Calculated properties

According to r2SCAN+rVV10, C₁₂H₂₂N₁₀O₈ (#2) has a first-neighbor distance r(C–C) of 1.37 Å.
According to DFT (r2SCAN), intermetallic Sc₂HfRh₃ (#123) has a shortest Hf–Rh distance of 2.77 Å and a shortest Sc–Rh distance of 2.78 Å.
According to DFT (r2SCAN), Sc2FeGa8 (P4/mmm) has a shortest Fe–Ga distance of 2.44 Å, a first-neighbor distance r(Ga–Ga) of 2.65 Å and a shortest Sc–Ga distance of 2.88 Å.
At the DFT (r2SCAN) level, K3Lu(BO3)2 (Pnnm) shows a shortest B–O distance of 1.38 Å, a shortest Lu–O distance of 2.21 Å and a shortest K–O distance of 2.72 Å.
At the r2SCAN+U+rVV10 level, manganese neptunium iodide (MnNpI₆) (#162) shows a shortest Mn–I distance of 2.92 Å and a shortest Np–I distance of 2.99 Å.
According to DFT (r2SCAN), intermetallic Mg₅Ag (#155) has a shortest Mg–Ag distance of 3.04 Å and a first-neighbor distance r(Mg–Mg) of 3.06 Å.
According to DFT (r2SCAN), intermetallic Ba₂Pt₂In (#15) has a first-neighbor distance r(Pt–Pt) of 2.77 Å, a shortest Pt–In distance of 2.82 Å and a shortest Ba–Pt distance of 3.30 Å.
According to DFT (r2SCAN), Ca₃Ge₂Si₂ (#12) has a shortest Ge–Si distance of 2.39 Å and a shortest Ca–Si distance of 2.96 Å.
According to r2SCAN+U, Ag3UI2Cl6 (C2/m) has a shortest U–Cl distance of 2.54 Å and a shortest Ag–I distance of 2.77 Å.
According to r2SCAN+U, cobalt iron fluoride (CoFeF₅) (#71) has a shortest Fe–F distance of 1.87 Å and a shortest Co–F distance of 1.92 Å.
According to DFT (r2SCAN), Nb3V3Rh2 (Pmm2) has a shortest Nb–V distance of 2.44 Å, a first-neighbor distance r(V–V) of 2.45 Å, a first-neighbor distance r(Nb–Nb) of 2.49 Å, a shortest V–Rh distance of 2.73 Å and a shortest Nb–Rh distance of 2.75 Å.
At the DFT (r2SCAN) level, intermetallic Sc₃Ni₃Zn₈ (#71) shows a shortest Ni–Zn distance of 2.38 Å, a first-neighbor distance r(Zn–Zn) of 2.44 Å, a shortest Sc–Ni distance of 2.68 Å and a shortest Sc–Zn distance of 2.85 Å.
According to DFT (r2SCAN), MgTi₂CoIr₂Al₂ (#115) has a shortest Co–Al distance of 2.61 Å, a shortest Ir–Al distance of 2.61 Å, a shortest Ti–Co distance of 2.61 Å, a shortest Ti–Ir distance of 2.61 Å and a shortest Mg–Ti distance of 2.69 Å.
According to r2SCAN+rVV10, C₃₂H₄₀N₂S₂ (#2) has a shortest C–H distance of 1.08 Å, a shortest C–N distance of 1.33 Å, a first-neighbor distance r(C–C) of 1.38 Å and a shortest C–S distance of 1.73 Å.
At the DFT (r2SCAN) level, cuspidine-type Nd₄Ga₂O₉ shows a shortest Ga–O distance of 1.81 Å and a shortest Nd–O distance of 2.31 Å.
At the r2SCAN+rVV10 level, thallium bismuth scandium sulfide (Tl₂BiScS₄) (#10) shows a shortest Sc–S distance of 2.62 Å, a shortest Bi–S distance of 2.79 Å and a shortest Tl–S distance of 3.11 Å.